First-principles data

According to LDA, pyrite-type stannic oxide (Pa-3) has a calculated widest band gap in the vicinity of the Fermi level of 0.972 eV and a calculated energy gap between occupied and unoccupied states of 0.972 eV. Experimentally, SnO2 (phase not stated) has a band gap of 3.6 eV (macroscopic bulk).
According to SOGGA, the point defect Ga_Pt (next to 4 Au and 8 Pt) in InAuPt6 (P4/mmm) (1 in 24) has a substitution energy of -1.07 eV.